{"compound": "Mn3B10", "space_group": "P-1", "method": "r²SCAN", "V/N [Å³ per atom]": 7}
{"compound": "CaPt", "space_group": "P63/mmc", "method": "r²SCAN", "calculated energy gap [eV]": 0.0}
{"compound": "KFe2AuTe4", "space_group": "P2", "method": "r2SCAN+rVV10", "mass per unit volume [g/cm^3]": 5.54, "energy relative to competing phases [meV per atom]": 56, "cohesive energy [eV atom⁻¹]": 3.37}
{"compound": "LiAl(OH)4", "space_group": "Pm", "method": "r2SCAN+rVV10", "formation energy [eV atom⁻¹]": -1.8}
{"compound": "MgS2", "space_group": "Pbca", "method": "r²SCAN", "mass per unit volume [g/cm^3]": 2.55, "energy relative to competing phases [meV per atom]": 26, "cohesive energy [eV atom⁻¹]": 3.63}
{"compound": "BiFeF6", "space_group": "R-3", "method": "r2SCAN+U", "largest atomic magnetic moment [μB]": 4.10, "magnetization [T]": 0.00, "E(lowest non-FM order) − E(FM) [meV per magnetic atom]": -6}
{"compound": "RbFeF4", "space_group": "P4/mbm", "system": "transition: Néel", "method": "PBE+U linear response, Monte Carlo", "Néel point calculated by the linear-response method [K]": 207, "experimental value": "RbFeF4 (phase not stated): Néel temperature 133 K (single crystal, Mössbauer spectroscopy)"}
{"compound": "Cs3TlTeS", "space_group": "P2_1/m", "method": "HSE", "calculated energy gap [eV]": 2.5}
{"compound": "olivine-type CoPO4", "method": "r²SCAN", "V/N [Å³ per atom]": 11}
{"compound": "Cu9Hg2S7", "space_group": "C2", "method": "r²SCAN", "V/N [Å³ per atom]": 17}
{"compound": "BaAu", "space_group": "Pm-3m", "method": "GGA-PBE", "net magnetization [μB/atom]": 0.0}
{"compound": "ZnAl3TiN5", "space_group": "P3m1", "method": "HSE", "calculated energy gap [eV]": 2.2}
{"compound": "ZrCuZn", "space_group": "Imma", "method": "r²SCAN", "mass per unit volume [g/cm^3]": 7.67, "energy relative to competing phases [meV per atom]": 33, "cohesive energy [eV atom⁻¹]": 3.93, "electronic density of states at the Fermi level N(E_F) [per eV per atom]": 0.59}
{"compound": "Sc3Mg2NiSi3", "space_group": "Amm2", "method": "r²SCAN", "V/N [Å³ per atom]": 17}
{"compound": "Si5Br12", "space_group": "R3", "method": "r2SCAN+D4", "formation energy [eV atom⁻¹]": -0.8}
{"compound": "LiNi6CoO8", "space_group": "Fm-3m", "method": "r2SCAN+U", "calculated energy gap [eV]": 2.6}
{"compound": "Li4ZrTiO6", "space_group": "C2", "method": "G0W0 with the Bethe-Salpeter equation (from r2SCAN)", "calculated optical energy gap from BSE on top of G0W0 [eV]": 4.59, "lowest direct exciton energy (G0W0+BSE) [eV]": 4.59, "calculated E_b of the optical-gap exciton [eV]": 0.64}
{"compound": "Cu3Ge", "space_group": "Fm-3m", "method": "r²SCAN", "formation energy [eV atom⁻¹]": 0.1}
{"compound": "MgAl2Te2Cl2", "space_group": "P3m1", "method": "r2SCAN+rVV10", "formation energy [eV atom⁻¹]": -1.2}
{"compound": "La4BiO4Cl", "space_group": "Cmmm", "method": "r2SCAN+rVV10", "formation energy [eV atom⁻¹]": -3.2}
{"compound": "Mn2WO5", "space_group": "I4_1/amd", "method": "r2SCAN+U", "largest atomic magnetic moment [μB]": 4.26, "magnetization [T]": 0.00, "E(lowest non-FM order) − E(FM) [meV per magnetic atom]": -31}
{"compound": "Ra2BaTeO6", "space_group": "Fm-3m", "method": "HSE", "V/N [Å³ per atom]": 18}
{"compound": "Cu2IO6", "space_group": "C2", "method": "r2SCAN+rVV10", "mass per unit volume [g/cm^3]": 6.08, "energy relative to competing phases [meV per atom]": 38, "cohesive energy [eV atom⁻¹]": 3.45}
{"compound": "Ni3MnO4", "space_group": "R-3m", "method": "r2SCAN+U", "V/N [Å³ per atom]": 10}
{"compound": "Rb3Nb5O10", "space_group": "Amm2", "method": "r²SCAN", "V/N [Å³ per atom]": 15}
{"compound": "VMo2S4", "space_group": "C2/m", "method": "GGA-PBE", "largest atomic magnetic moment [μB]": 1.67, "magnetization [T]": 0.00, "magnitude of the spin polarisation P at the Fermi energy [%]": 0.0}
{"compound": "Ti2Co4SnSi", "space_group": "R-3m", "system": "transition: Curie", "method": "PBE force theorem, mean field", "mean-field Curie temperature from the magnetic force theorem [K]": 503}
{"compound": "RbFeO2", "space_group": "I-42d", "method": "r2SCAN linear response, Monte Carlo", "Néel point calculated by the linear-response method [K]": 1023}
{"compound": "C2N2Se3", "space_group": "Pnma", "method": "r2SCAN+D4", "mass per unit volume [g/cm^3]": 3.22, "energy relative to competing phases [meV per atom]": 491}
{"compound": "Cs2MnTeO6", "space_group": "P-6m2", "method": "r2SCAN+U", "V/N [Å³ per atom]": 19}
{"compound": "CoCrO(AsO4)", "space_group": "C2/c", "method": "HSE", "formation energy [eV atom⁻¹]": -1.7}
{"compound": "Ca3UN4", "space_group": "I4/mmm", "method": "r²SCAN", "mass per unit volume [g/cm^3]": 5.84, "cohesive energy [eV atom⁻¹]": 5.36}